Relaxed structures from a DFT study of HfCpCl3 adsorbed on Si-terminated HfSi(210) (axes b < c < a)

They can include metastable forms and reference structures, such as a clean host or a free molecule. Learned potentials proposed many of the starting structures, and made any amorphous part.

A slab (C5Cl3H5Hf25Si24), relaxed in rev-vdW-DF2 with the first 20 atoms held:
62
Lattice="11.48 0 0 -4.7718 9.3161 0 0 0 25" pbc="T T F"
Si 0.788 1.233 6
Si 4.815 4.577 6
Si -1.598 5.891 6
Si 2.429 9.235 6
Hf 9.566 1.217 6.156
Hf 3.223 2.393 6.156
Hf 7.18 5.875 6.156
Hf 0.837 7.051 6.156
Hf 6.514 2.595 6.669
Hf 0.172 3.771 6.669
Hf 4.129 7.253 6.669
Hf -2.214 8.428 6.669
Si 4.923 0.411 6.825
Si 8.95 3.754 6.825
Si 2.537 5.069 6.825
Si 6.564 8.412 6.825
Si 2.329 3.303 8.543
Si 7.395 4.618 8.543
Si -0.057 7.961 8.543
Si 5.009 9.276 8.543
Hf 4.687 4.617 8.743
Hf 0.738 1.107 8.754
Hf -1.641 5.765 8.75
Hf 2.304 9.277 8.752
Hf 4.024 1.342 9.238
Hf 9.181 2.482 9.233
Hf 1.644 5.997 9.228
Hf 6.795 7.14 9.218
Si 6.45 2.529 9.347
Si 0.079 3.754 9.337
Si 4.066 7.186 9.401
Si -2.311 8.429 9.384
Hf 2.239 3.35 11.174
Hf 7.397 4.511 11.161
Hf -0.136 8.008 11.177
Si -0.143 2.073 11.311
Si 4.952 3.333 11.324
Si -2.468 6.724 11.292
Si 2.547 7.978 11.318
Hf 4.959 9.19 11.312
Hf 6.738 1.248 11.617
Hf -0.795 4.729 11.607
Hf 1.59 0.085 11.799
Hf 4.318 5.898 11.788
Si 6.695 7.135 11.869
Si 4.018 1.217 12.044
Si 9.04 2.572 12.005
Si 1.553 5.863 12.016
Cl 9.485 0.058 14.161
H 8.039 4.732 14.21
Cl 1.229 0.291 14.278
Cl 4.119 6.184 14.297
Hf 6.319 7.516 14.358
H -2.069 6.989 14.769
C 7.763 5.483 14.951
C -2.981 6.657 15.26
H 5.865 4.67 15.792
C 6.631 5.44 15.796
C -3.651 7.325 16.322
C 6.662 6.584 16.644
H -3.336 8.255 16.789
H 5.932 6.833 17.412

A slab (C5Cl3H5Hf25Si24), relaxed in rev-vdW-DF2 with the first 20 atoms held:
62
Lattice="11.48 0 0 -4.7718 9.3161 0 0 0 25" pbc="T T F"
Si 0.788 1.233 6
Si 4.815 4.577 6
Si -1.598 5.891 6
Si 2.429 9.235 6
Hf 9.566 1.217 6.156
Hf 3.223 2.393 6.156
Hf 7.18 5.875 6.156
Hf 0.837 7.051 6.156
Hf 6.514 2.595 6.669
Hf 0.172 3.771 6.669
Hf 4.129 7.253 6.669
Hf -2.214 8.428 6.669
Si 4.923 0.411 6.825
Si 8.95 3.754 6.825
Si 2.537 5.069 6.825
Si 6.564 8.412 6.825
Si 2.329 3.303 8.543
Si 7.395 4.618 8.543
Si -0.057 7.961 8.543
Si 5.009 9.276 8.543
Hf 4.679 4.609 8.749
Hf -1.655 5.776 8.742
Hf 2.296 9.271 8.739
Hf 0.741 1.108 8.762
Hf 4.027 1.338 9.227
Hf 1.642 6.015 9.217
Hf 6.789 7.138 9.231
Si 6.451 2.525 9.338
Hf 9.192 2.498 9.259
Si 4.065 7.18 9.337
Si 0.088 3.785 9.39
Si -2.312 8.415 9.373
Si -0.17 2.049 11.211
Hf 7.35 4.518 11.18
Hf -0.146 7.994 11.162
Hf 4.985 9.164 11.2
Si 4.931 3.311 11.336
Si -2.555 6.73 11.309
Si 2.566 7.996 11.325
Hf 2.194 3.331 11.37
Hf 6.704 1.236 11.587
Hf 4.324 5.892 11.603
Hf 1.553 0.066 11.738
Hf -0.831 4.749 11.75
Si 4.019 1.166 11.995
Si 1.587 5.932 11.988
Si 6.62 7.125 12.015
Si 9.03 2.486 12.07
Hf -0.292 2.166 13.972
Cl 2.031 3.256 14.083
Cl 1.498 0.18 14.195
Cl -0.779 4.746 14.236
H 8.384 0.531 14.411
C 9.152 0.989 15.029
H 8.434 3.097 15.267
H 5.814 8.625 15.306
C 10.308 0.339 15.508
C 9.175 2.333 15.484
C -0.436 1.274 16.301
C -1.144 2.496 16.295
H 0.502 1.077 16.812
H -0.843 3.41 16.799

A slab (C5Cl3H5Hf25Si24), relaxed in rev-vdW-DF2 with the first 20 atoms held:
62
Lattice="11.48 0 0 -4.7718 9.3161 0 0 0 25" pbc="T T F"
Si 0.788 1.233 6
Si 4.815 4.577 6
Si -1.598 5.891 6
Si 2.429 9.235 6
Hf 9.566 1.217 6.156
Hf 3.223 2.393 6.156
Hf 7.18 5.875 6.156
Hf 0.837 7.051 6.156
Hf 6.514 2.595 6.669
Hf 0.172 3.771 6.669
Hf 4.129 7.253 6.669
Hf -2.214 8.428 6.669
Si 4.923 0.411 6.825
Si 8.95 3.754 6.825
Si 2.537 5.069 6.825
Si 6.564 8.412 6.825
Si 2.329 3.303 8.543
Si 7.395 4.618 8.543
Si -0.057 7.961 8.543
Si 5.009 9.276 8.543
Hf -1.631 5.755 8.735
Hf 2.299 9.29 8.745
Hf 0.739 1.1 8.755
Hf 4.689 4.618 8.765
Hf 4.028 1.356 9.213
Hf 9.177 2.478 9.247
Hf 1.652 6 9.242
Hf 6.805 7.139 9.223
Si 0.079 3.751 9.341
Si -2.297 8.421 9.338
Si 6.455 2.527 9.401
Si 4.082 7.18 9.37
Hf 2.234 3.312 11.153
Hf 7.391 4.52 11.187
Si -2.51 6.704 11.224
Si 2.476 7.989 11.159
Hf 4.973 9.148 11.242
Si -0.163 2.049 11.337
Hf -0.188 8.019 11.278
Si 4.951 3.373 11.352
Hf 1.589 0.075 11.62
Hf -0.812 4.694 11.617
Hf 4.356 5.998 11.739
Hf 6.72 1.216 11.802
Si 3.938 1.285 11.987
Si 1.623 5.772 12.043
Si 6.798 7.145 12.004
Si 9.048 2.551 12.06
Cl 4.452 7.917 13.707
Cl -0.589 7.972 13.92
Hf 1.89 7.512 14.051
Cl 6.754 0.752 14.323
H 1.698 4.389 14.855
H 4.069 5.57 15.347
C 1.844 5.339 15.363
C 3.092 5.961 15.624
H -0.24 5.975 15.847
C 0.827 6.167 15.896
C 2.845 7.175 16.321
C 1.442 7.307 16.485
H 3.598 7.889 16.648
H 0.926 8.137 16.962

A slab (C5Cl3H5Hf25Si24), relaxed in rev-vdW-DF2 with the first 20 atoms held:
62
Lattice="11.48 0 0 -4.7718 9.3161 0 0 0 25" pbc="T T F"
Si 0.788 1.233 6
Si 4.815 4.577 6
Si -1.598 5.891 6
Si 2.429 9.235 6
Hf 9.566 1.217 6.156
Hf 3.223 2.393 6.156
Hf 7.18 5.875 6.156
Hf 0.837 7.051 6.156
Hf 6.514 2.595 6.669
Hf 0.172 3.771 6.669
Hf 4.129 7.253 6.669
Hf -2.214 8.428 6.669
Si 4.923 0.411 6.825
Si 8.95 3.754 6.825
Si 2.537 5.069 6.825
Si 6.564 8.412 6.825
Si 2.329 3.303 8.543
Si 7.395 4.618 8.543
Si -0.057 7.961 8.543
Si 5.009 9.276 8.543
Hf 2.301 9.275 8.743
Hf 0.745 1.107 8.75
Hf 4.69 4.619 8.752
Hf -1.648 5.765 8.754
Hf 4.03 1.339 9.228
Hf 9.181 2.482 9.218
Hf 1.638 6 9.238
Hf 6.795 7.141 9.233
Si 4.064 7.187 9.347
Si -2.307 8.412 9.337
Si 6.452 2.528 9.401
Si 0.075 3.771 9.385
Hf 2.25 3.35 11.177
Hf -0.147 8.009 11.174
Hf 5.011 9.169 11.16
Si -0.082 2.067 11.292
Si 4.933 3.32 11.317
Hf 7.345 4.532 11.312
Si -2.529 6.731 11.311
Si 2.566 7.992 11.324
Hf 1.591 0.071 11.606
Hf 4.352 5.906 11.617
Hf 6.704 1.24 11.788
Hf -0.797 4.744 11.8
Si 9.081 2.477 11.869
Si 3.938 1.205 12.016
Si 1.632 5.875 12.045
Si 6.654 7.231 12.005
H 10.609 0.205 14.198
Cl 7.091 4.718 14.157
Cl 6.502 1.527 14.296
Cl -1.166 4.956 14.281
Hf 8.701 2.864 14.356
H 0.315 2.509 14.946
C 10.241 0.899 14.953
C -0.604 2.1 15.36
H 3.576 9.249 15.626
C 9.06 0.747 15.717
C 10.094 2.68 16.399
C 8.963 1.849 16.613
H -1.165 3.608 16.92
H 8.167 2.018 17.335

A slab (C5Cl3H5Hf25Si24), relaxed in rev-vdW-DF2 with the first 20 atoms held:
62
Lattice="11.48 0 0 -4.7718 9.3161 0 0 0 25" pbc="T T F"
Si 0.788 1.233 6
Si 4.815 4.577 6
Si -1.598 5.891 6
Si 2.429 9.235 6
Hf 9.566 1.217 6.156
Hf 3.223 2.393 6.156
Hf 7.18 5.875 6.156
Hf 0.837 7.051 6.156
Hf 6.514 2.595 6.669
Hf 0.172 3.771 6.669
Hf 4.129 7.253 6.669
Hf -2.214 8.428 6.669
Si 4.923 0.411 6.825
Si 8.95 3.754 6.825
Si 2.537 5.069 6.825
Si 6.564 8.412 6.825
Si 2.329 3.303 8.543
Si 7.395 4.618 8.543
Si -0.057 7.961 8.543
Si 5.009 9.276 8.543
Hf -1.649 5.765 8.742
Hf 2.298 9.287 8.743
Hf 0.734 1.101 8.753
Hf 4.688 4.602 8.752
Hf 4.02 1.34 9.222
Hf 9.172 2.486 9.225
Hf 1.657 5.999 9.209
Hf 6.809 7.141 9.239
Si 0.069 3.764 9.337
Si 6.445 2.523 9.392
Si 4.089 7.17 9.36
Si -2.303 8.421 9.355
Si 2.526 7.993 11.139
Hf 2.228 3.305 11.151
Hf 7.348 4.534 11.171
Si -0.183 2.077 11.307
Si 4.933 3.313 11.346
Si -2.545 6.727 11.303
Hf -0.149 7.984 11.348
Hf 4.947 9.152 11.355
Hf 1.549 0.074 11.617
Hf -0.823 4.722 11.612
Hf 4.324 5.882 11.669
Hf 6.7 1.219 11.767
Si 3.898 1.236 12.013
Si 9.01 2.604 11.981
Si 1.613 5.813 11.952
Si 6.687 7.126 12.03
Hf 2.665 7.776 13.817
H 4.363 4.924 13.914
Cl 4.837 9.273 13.932
Cl 0.009 7.703 14.009
Cl 6.666 0.931 14.269
C 3.843 5.694 14.518
H 1.748 4.876 14.638
C 2.486 5.594 14.983
H 5.513 7.013 15.175
C 4.477 6.707 15.282
C 2.294 6.573 15.982
C 3.515 7.285 16.149
H 1.364 6.77 16.508
H 3.687 8.118 16.826
